Simulation summary

- vacuum-separated Hf$_{0.5}$Zr$_{0.5}$O$_2$ (100) slab containing 6 cation planes and constructed from the non-centrosymmetric orthorhombic structure (space group Pca2_1), polar axis c, Hf and Zr in alternate planes, 1×2 cell, bare, doped with 2 Y for Hf and 1 O vacancy per 51 Å² cell, dopants in the middle layers: r²SCAN+rVV10 (remark: not checked against measurements; the doped film is only metastable; the k-mesh can miss a band edge) ionisation energy (face with the higher vacuum level before doping) 7.41 eV, ionisation energy (face with the lower vacuum level before doping) 7.65 eV, electron affinity (face with the higher vacuum level before doping) 3.37 eV, electron affinity (face with the lower vacuum level before doping) 3.62 eV, computed electronic band gap (counting any surface states) 4.03 eV
- freestanding (112)-oriented tetragonal HfO$_2$ (P42/nmc) thin film with a thickness of 8 cation layers, orientation referred to a 3.6 Å × 3.6 Å × 5.2 Å cell, in-plane strain ε$_{xx}$ = ε$_{yy}$ = -3%, uncovered faces: one-shot HSE06 on r²SCAN+rVV10 orbitals and geometries (remark: not checked against measurements; it may have no barrier to the lower form; only metastable; the k-mesh can miss a band edge) ionization energy averaged over both surfaces 6.75 eV, average electron affinity (EA) of the top and bottom surfaces 1.85 eV, computed electronic band gap (counting any surface states) 4.90 eV
- vacuum-separated Hf$_{0.5}$Zr$_{0.5}$O$_2$ (110) slab containing 8 cation planes and constructed from the non-centrosymmetric orthorhombic structure (space group Pca2_1), c as the polar axis, Hf layers alternating with Zr layers, each surface carrying 2 adsorbed H$_2$O per 37 Å²: r²SCAN+rVV10 (remark: the same calculation in HSE06 missed its lab check; sensitive to the arrangement of H; the k-mesh can miss a band edge) bulk-based ionization potential (IP) of the surface with higher E$_{vac}$ 6.81 eV, IE from the bulk valence band edge (lower-E$_{vac}$ face) 6.69 eV
- freestanding (101)-oriented tetragonal ZrO$_2$ (P42/nmc) thin film with a thickness of 5 cation layers, orientation referred to a 3.6 Å × 3.6 Å × 5.2 Å cell, in-plane strain ε$_{xx}$ = ε$_{yy}$ = -1.5%, uncovered faces: one-shot HSE06 on r²SCAN+rVV10 orbitals and geometries (remark: not checked against measurements; the k-mesh can miss a band edge) ionization energy averaged over both surfaces 8.03 eV, average electron affinity (EA) of the top and bottom surfaces 2.53 eV, computed electronic band gap (counting any surface states) 5.50 eV